Calculated properties

PBEsol predicts that the Fe-Co-Ni compound FeCoNi2 (Pmmm, #47) has a mean atomic volume of 10.6 Å3/atom.
HSE06@PBE gives CsTlF3 (Fm-3m) (-0.8% biaxial strain in the (110) plane) a computed min. direct gap of 3.802 eV.